At the HISS level, N occupying the oxygen site in amorphous 1:2:1 In-Ga-Zn oxide (O site originally coordinated by two Ga at 1.82 and 1.90 Å and one In at 2.20 Å) (remark: a learned potential made the glass; not checked against measurements, and a related check on crystals missed; a single hole may be bound too weakly; one site in one model) shows a donor ionization energy (+1/0) of 1.57 eV, a (0/-1) acceptor level below the conduction band of 1.30 eV, a (+1/0) donor level above the valence band of 2.14 eV and an acceptor ionization energy (0/-1) of 2.42 eV.
At the r2SCAN on r2SCAN+rVV10 geometries level, a surface O atom (bonded to Hf, and to Si of the adsorbate; accepting an H bond from O; 0.1 Å above the adsorbate-free surface's top heavy atom) beside reacted Si(nPr)Cl3 (split into C3H7Cl2Si (on O) and Cl (on Hf)) on amorphous HfO2 with 6.7 OH per nm² (coverage 0.84 per nm²) (remark: one small patch, and a learned potential made the glass; other products may be lower) shows an atoms-in-molecules (AIM) charge on O in the ground state of -1.50 e and a Bader charge of O with the core hole (hole charge included) of -0.87 e.
According to HISS, B_i in zinc blende Si0.5Ge0.5 (chemically ordered alloy, total spin moment of 0 μ_B in the +1 charge state and 1 μ_B in the 0 charge state, with the 0 state in a metastable geometry) (remark: one charge is never the lowest (negative U); this method missed its lab check) has a (+1/0) donor level above the valence band of 0.77 eV and a donor ionization energy (+1/0) of 0.58 eV.
At the r2SCAN-D4/SMD//B3LYP-D4 level, silicon-germanium bond oxidation by an aqueous etchant of H2O2 plus NH3 in the SiH2(GeH3)-GeH3 cluster used to model SiGe (stepwise oxidation mechanism, with 3 additional explicit waters, etchant as a preformed complex at 1 M) (remark: this method missed its lab check; the change with temperature is unreliable; ωB97M-V's barriers for Ge and SiGe are far above those from measured etch rates) shows a lg(k/s⁻¹) per bond from Eyring theory at 80 °C and c(preassociated etchant) = 1 mol/L of 3.1.
At the rev-vdW-DF2 level, CH3CCH adsorbed on Ru/Si-terminated CsCl-type RuSi(110) shows a vibrational zero-point energy change accompanying adsorption of 0.07 eV, a Bader net charge Q_ads of -0.92 e, a ΔΦ upon adsorption (1 adsorbate per 0.97 nm²) of -0.49 eV and a highest unscaled harmonic adsorbate frequency ω_max of 3003 1/cm.
According to r2SCAN+rVV10, W(CO)6 adsorbed on bare Ti-terminated TiN(111) (non-dissociative adsorption, θ = 1.08 nm⁻²) (remark: the slab's magnetism is unchecked; the slab's magnetism is probably much exaggerated) has a deformation energy of the surface of 2.22 eV, a deformation energy of the adsorbate of 14.90 eV, an interaction energy (E_int) of the distorted fragments, adsorbate and surface of -27.12 eV and a non-local van der Waals contribution to the adsorption energy of -1.05 eV.
According to r2SCAN+rVV10, an O atom (in CO; bonded to C) of reacted W(CO)6 (split into C5O5W (on Mo and O) and CO (on Mo)) on Mo(110) slab with a p(2×1) array of O adatoms in threefold-coordinated hollows (½ monolayer) (at a coverage of 0.89/nm²) (remark: other products may be lower) has a r(O-C) of 1.17 Å and a height z (z = 0 at the top heavy atom of the adsorbate-free surface) of 1.6 Å.
According to RPBE on r2SCAN geometries, Mo diffusion via vacancies in cubic Rh (space group Fm-3m, no. 225) (substitutional on the Rh site, paired with V_Rh) (remark: the same calculation in r2SCAN missed its lab check on differences between solutes; a lower, disordered structure isn't counted) has a Q with thermal equilibrium vacancies of 3.67 eV and an activation energy for diffusion with a frozen-in vacancy concentration of 1.92 eV.
According to r2SCAN ΔSCF on r2SCAN+rVV10 geometries, a surface W atom (bonded to 10 W, and to C of the adsorbate; 0.1 Å above the adsorbate-free surface's top heavy atom; one of 2 alike) beside reacted CO2 (split into CO (on W) and O (on W)) on bare W(110) (coverage 0.88 per nm²) (remark: its lab check passed, but had no case like this; other products may be lower) has a W 4f7/2 core-electron binding energy (CEBE) from EF on a scale anchored to one measured line of 31.23 eV, a W 4f7/2 binding energy shift relative to the substrate peak of -0.16 eV, a W 4f7/2 BE shift from the substrate line (initial-state part only) of -0.12 eV and a final-state component of the W 4f7/2 CLS (referenced to the substrate line) of -0.04 eV.
According to B3LYP-D4/C-PCM, the aqueous cleavage of the Si-O bond of Si(OH)3-OCH3 (a cluster model of deposited SiO2) by OH⁻ (3 further explicit waters, etchant at 1 mol/L, associative path) (remark: this method missed its lab check) has a ΔG at 25 °C from the lower to the upper of the two points defining the ωB97M-V barrier of 63.2 kJ mol⁻¹.
At the transition-state theory on rev-vdW-DF2//r2SCAN+rVV10 level, the reaction acetone → C3H5O* + H* (by C-H scission) on bare (111) face of copper (0.88 nm² slab cell, gas phase at 10 Pa) (remark: this method missed its lab check on sticking probabilities) shows an Arrhenius activation energy at 250 °C, relative to the adsorbed state of 0.82 eV, a log10 of the rate constant from the adsorbed state in s⁻¹ at 250 °C of 3.5, a log10 of the reverse rate constant in s⁻¹ at 250 °C of 7.7 and a log10 of the reactive uptake coefficient at 250 °C of -9.1.
At the HSE06 on r2SCAN geometries level, a Ga atom (neighbours O at 1.86, 1.86, 1.86 and 2.15 Å; nearest metal Ga at 2.88 Å; 1.82 Å from the defect) at an O vacancy (charge +1; the missing O was bonded to 2 In and 2 Ga; nearest metals Ga at 1.8 Å, Ga at 1.9 Å, In at 2.6 Å, In at 2.9 Å and Ga at 3.4 Å) in non-crystalline In-Ga oxide of metal composition In:Ga = 2:1 (remark: a learned potential made the glass; this form is never the stable one in HSE06) shows a Ns↑ − Ns↓ in the atom's PAW sphere of 0.018 electrons, a p spin population ρp inside the atom's PAW sphere of 0.036 electrons and a d component of the site-projected spin magnetisation (PAW sphere) of 0.013 electrons.
At the r2SCAN meta-GGA level, Fe migration by the vacancy mechanism in TiSi2 (space group Fddd) (on Ti's site, paired with a vacancy of Ti, axes a < b < c) (remark: this method missed its lab check; an upper bound; a lower path may be missing) shows an activation energy for diffusion with a frozen-in vacancy concentration of 3.52 eV.
According to r2SCAN meta-GGA, Ti_Al in zinc blende AlAs (defect charge of +1) has a nearest-neighbor Ti–As distance (4 As atoms) of 2.48 Å and a Ti–As bond-stretching stiffness for each of the 4 As atoms closest to Ti of 7.3 eV/Å².
According to DFT-LDA, the tetragonal P42/nmc phase of HfO2 with Al (6.25% of cation sites) and Ce (3.12% of cation sites), charge-balanced by vacancies on 1.56% of the O sublattice (σ = 0, single SQS configuration, Hf29Al2CeO63) (remark: the same calculation in r2SCAN+rVV10 missed its lab check; the tetragonal cell is distorted, and is tetragonal only on average) has an energy relative to the polar orthorhombic Pca2_1 phase of -2.9 meV per formula unit.
At the ωB97M-V without VV10//ωB97X-D3(BJ) level, gaseous ZnEt(NCO) (name: ethyl(isocyanato)zinc) (remark: not checked against measurements) shows an average static electronic dipole polarizability of 10.5 Å3.